Compound & System & Theory & Remark & Mean radius R$_1$ of the first coordination shell of Si [Å] & Distance of Si from the ideal lattice position [Å] & Average first-nearest-neighbor (1NN) distance at the host site prior to substitution [Å] & Average linear lattice strain if the cell were allowed to relax [%] & Linear lattice strain per unit dopant concentration [Å^3] & Theoretical strain-only band gap change ΔE$_g$ on doping [eV] \\
\hline
In$_2$O$_3$ (Ia-3) doped with silicon to 4.8×10²⁰ cm⁻³ (1.56% of the indium sites) & ordered neutral dopants, site coordinated by 6 O, undoped-host r2SCAN lattice, point symmetry -3 & r2SCAN meta-GGA & not checked against measurements; another form is close in energy, and other methods may prefer it & 1.861 & 0.00 & 2.183 & -0.175 & -3.67 & 0.030 \\